{"formula": "TaW₂Mo₃", "sg": "Pm", "case": "under uniaxial strain of +0.75% in the [100] direction", "xc": "DFT-PBEsol", "lattice constant a [angstrom]": 2.764, "unit-cell edge length b [angstrom]": 4.453, "length of lattice vector c [angstrom]": 7.728, "crystal density [g/cm³]": 14.61, "average nearest-neighbor distance ⟨d_NN⟩ [angstrom]": 2.704, "minimum first-shell distance around Mo [angstrom]": 2.679}
{"formula": "Ba₂HfPbO₆", "sg": "P4/mmm", "xc": "DFT-r2SCAN", "average volume per atom [Å³ per atom]": 15}
{"formula": "ScAl₂BN₄", "sg": "Pm", "xc": "DFT-HSE06", "calculated minimum direct band gap [eV]": 4.453}
{"formula": "Pb₂TiSnO₆", "sg": "Pmm2", "case": "applied [010]–[001] shear of +5.4%", "xc": "DFT-r2SCAN", "remark": "doubtful", "hole effective mass (harmonic mean over directions) [mₑ]": 0.697}
{"formula": "CoPt₃Ge₄", "sg": "Pm", "case": "+0.75% equibiaxial strain in (001)", "xc": "DFT-PBE", "calculated bandgap [eV]": 0.0}
{"formula": "cubic perovskite SrVO₃", "case": "+1% equibiaxial strain in (111)", "xc": "DFT-PBEsol", "net magnetic moment μ [Bohr magnetons per atom]": 0.0}
{"formula": "Fe₇PtPd₆", "sg": "P4/mmm", "xc": "DFT-PBEsol", "net magnetic moment μ [Bohr magnetons per atom]": 1.6}
{"formula": "SnGe", "sg": "P63mc", "xc": "DFT-r2SCAN", "second-order elastic constant C44 [GPa]": 29.49, "isotropic Poisson ratio (VRH)": 0.231, "H_V (empirical estimate) [GPa]": 5.459, "longitudinal wave velocity of the polycrystalline aggregate [km/s]": 4.327, "transverse sound velocity v_t of the polycrystalline aggregate [km/s]": 2.558, "θ_D from the mean sound velocity [K]": 275.4}
{"formula": "TaSnPt₂Te₈", "sg": "P2/m", "case": "biaxially strained by +1.5% in the (001) plane, cell otherwise fixed", "xc": "r²SCAN+D3(BJ)", "calculated bandgap [eV]": 0.0}
{"formula": "HfNiGe₅", "sg": "P4/mmm", "xc": "MACE-MPA-0 (machine-learned potential)", "wavenumber of the lowest-lying optical phonon at the Brillouin zone centre (negative if imaginary) [cm-1]": -71.93}
{"formula": "In₂ClBr", "case": "sheet, ε_biax = +1% in plane", "xc": "DFT-PBE", "calculated bandgap [eV]": 2.3}
{"formula": "Pt₃Se₄Te₂", "sg": "P-3m1", "case": "+0.75% equibiaxial strain in (0001)", "xc": "PBE+D3(BJ)", "lattice constant a [angstrom]": 3.904, "length of lattice vector c [angstrom]": 14.54, "crystal density [g/cm³]": 10.00, "average nearest-neighbor distance ⟨d_NN⟩ [angstrom]": 2.589, "minimum first-shell distance around Pt [angstrom]": 2.557, "maximum first-shell Pt–neighbour separation r_max [angstrom]": 2.641}